- β-Mo2N(100) deposited on tetragonal barium titanate (210): r2SCAN+rVV10 (remark: this method failed a lab check: work of separation) work of interfacial separation 1.86 J/m2
- fcc rhodium(100) deposited on hexagonal PtSn(10-10): r2SCAN+rVV10 work of interfacial separation 3.21 J/m2, closest atomic contact across the interface 2.56 Å, ΔΦ (Rh relative to PtSn) 0.639 eV
- CsCl-type TbZn(110) deposited on 1T'-MoTe2(001): r2SCAN+rVV10 work of interfacial separation 1.38 J/m2, closest atomic contact across the interface 2.73 Å, ΔΦ (TbZn relative to MoTe2) -1.15 eV
- orthorhombic magnesium silicon nitride (010) deposited on tetragonal copper indium diselenide (101): r2SCAN+rVV10 work of interfacial separation 0.964 J/m2, closest atomic contact across the interface 1.85 Å, potential step due to the interface dipole -0.620 eV
- hexagonal lanthanum(0001) deposited on trigonal CaMg2Bi2(0001): r2SCAN+rVV10 (remark: this method failed a lab check: work of separation) work of interfacial separation 1.51 J/m2
- Fm-3m TaC(100) on Fm-3m TiC(100): r2SCAN+rVV10 work of interfacial separation 4.38 J/m2, closest atomic contact across the interface 2.16 Å, ΔΦ (TaC relative to TiC) -0.890 eV
- cubic FeCo(110) deposited on trigonal MgO2H2(0001): r2SCAN+rVV10 (remark: this method failed a lab check: work of separation) work of interfacial separation 0.428 J/m2
- L10 NbIr(110) deposited on tetragonal SmSF(001): r2SCAN+rVV10 (remark: this method failed a lab check: work of separation) work of interfacial separation 2.18 J/m2